First-principles data

| compound | symmetry | case | theory | remark | result |
|---|---|---|---|---|---|
| ZnNiSb | F-43m, No. 216 | - | HSE06 hybrid DFT | - | calculated electronic band gap 0.0 eV |
| Ba3SrCd2Sb4 | Cm, No. 8 | - | r2SCAN meta-GGA | - | formation enthalpy -1.1 eV per atom |
| In5NAs4 | R3m, No. 160 | - | GFN1-xTB (tight binding) | - | volume 25 A^3/atom |
| HfZr2Cu | P4/mmm | -0.8% biaxial strain in the (001) plane | PET-OMat-S (machine-learned potential) | without LO-TO splitting | highest Γ-point phonon frequency 177 cm⁻¹ |